r²SCAN+rVV10 with the gap of HSE06, with independent particles predicts that Bi2OF4 (C2/c) has a film k at 193 nm of 0.50 and a film refractive index at 193 nm of 3.04.